Simulation summary

Crystal  Theory  Remark  Result
amorphous La2O3-SiO2-Ta2O5-Al2O3 (molar ratio 41:36.1:12.3:10.7)  r²SCAN  a learned potential made the glass  formation energy -3.39 eV/atom
amorphous Fe50Ni25P25  r²SCAN  a learned potential made the glass  density 7.240 g/cm³; mean coordination 11.8; mean bond length 2.527 Å; formation energy -0.206 eV/atom
amorphous La44Hf30Pb20Si6 oxide  r2SCAN with HSE06's shift  a learned potential made the glass  theoretical Tauc gap 3.52 eV; refractive index at 633 nm 2.109
amorphous HfO2-Nb2O5-Y2O3 (molar ratio 70.1:23.4:6.5)  r²SCAN  a learned potential made the glass  static dielectric constant 21.6
amorphous B27C29N23Si21 (2.329 g/cm3)  r²SCAN  a learned potential made the glass  static dielectric constant 8.91
amorphous SiO2-MgO-B2O3 (molar ratio 62.7:29.2:8.1)  r2SCAN+rVV10  a learned potential made the glass  density 2.458 g/cm³; Young's modulus 70.5 GPa; mean coordination of the cations 4.06; mean bond length 1.724 Å; formation energy -2.90 eV/atom
amorphous B18C60N17Si5 (3.450 g/cm3)  r2SCAN+rVV10  a learned potential made the glass  Young's modulus 707 GPa; mean coordination 3.89; mean bond length 1.561 Å; formation energy 0.246 eV/atom; pressure 32 GPa
amorphous C39N31Si30 at 2.971 g/cm³  r2SCAN+rVV10  a learned potential made the glass  Young's modulus 280 GPa; mean coordination 3.43; mean bond length 1.682 Å; formation energy -0.262 eV/atom; pressure 3.2 GPa